Simulation summary

Ta2TiC3 (#12), biaxial ε_∥ = -0.75% in (11-20) ∥ {110}_cubic
functional: r2SCAN+rVV10
DOS within ~0.4 eV of E_F: 0.295 states/eV per atom

HfRh3 (Pm-3m), Ti substituting for Hf, 1 in 8
functional: PBE
DOS within ~0.4 eV of E_F: 0.908 states/eV per atom

YRu2Si2 (#139), point defect La_Y, 1-in-5 replacement
functional: WC
DOS within ~0.4 eV of E_F: 0.500 states/eV per atom

Y2CH2 (#164), point defect N_C, 1-in-6 replacement
functional: vdW-DF-C09
DOS within ~0.4 eV of E_F: 0.189 states/eV per atom

AcH2 (Fm-3m), neutral H vacancy, 48-atom cell
functional: r2SCAN+D3(BJ)
DOS within ~0.4 eV of E_F: 0.303 states/eV per atom

TiPt3SSe7 (#6)
functional: PBE
remark: doubtful
DOS within ~0.4 eV of E_F: 0.224 states/eV per atom

Nb2MoReS8 (#25), neutral point defect V_Nb (site 2 of 2), 24 atoms per supercell
functional: r2SCAN+D3(BJ)
DOS within ~0.4 eV of E_F: 0.538 states/eV per atom

fluorite-type LaH2, neutral point defect H_i, 48 atoms per supercell
functional: r2SCAN+D3(BJ)
DOS within ~0.4 eV of E_F: 0.280 states/eV per atom

TaSnS4 (P-3m1), neutral Sn vacancy, 24-atom cell
functional: LDA
DOS within ~0.4 eV of E_F: 0.657 states/eV per atom

HfSeTe (P3m1), neutral Se vacancy (site 3 of 3), 36-atom cell
functional: LDA
DOS within ~0.4 eV of E_F: 0.349 states/eV per atom

NbMoCo4 (#216)
functional: vdW-DF-cx
DOS within ~0.4 eV of E_F: 1.655 states/eV per atom

WC-type NbN, neutral point defect N_i, biaxially strained by -0.5% in the (0001) plane, cell of 36 atoms
functional: r2SCAN
DOS within ~0.4 eV of E_F: 0.132 states/eV per atom

TiNbCo4 (F-43m)
functional: PBEsol
DOS within ~0.4 eV of E_F: 1.448 states/eV per atom

NaMg4Sc (F-43m, #216), neutral Sc-on-Na antisite defect, simulation box of 24 atoms
functional: PBEsol
DOS within ~0.4 eV of E_F: 0.863 states/eV per atom

Au2CuSn3 (#194)
functional: PBEsol
DOS within ~0.4 eV of E_F: 0.340 states/eV per atom

W3Ti5Si6Ge2 (#25), point defect As_Si (next to 2 Ge, 4 Si, 3 Ti and 3 W), 16.7% As substitution
functional: LDA
DOS within ~0.4 eV of E_F: 0.535 states/eV per atom